Simulation summary

Compound & Space group & Theory & Lowest zone-center optical phonon frequency (negative if imaginary) [cm^-1] \\
\hline
ordered In$_{0.75}$Ga$_{0.25}$As$_{0.75}$Sb$_{0.25}$ & Pmm2 & DFT-LDA & 39.71 \\